{"formula": "orthorhombic Fe₃Ni₄Hg", "sg": "No. 47", "case": "+1.6% biaxial (001) strain at constant perpendicular cell length", "xc": "GGA-PBE", "net magnetic moment μ [μB per atom]": 1.31}
{"formula": "VPtTe4", "sg": "P2/m", "case": "at 4 GPa", "xc": "GGA-PBEsol", "net magnetic moment μ [μB per atom]": 0.26}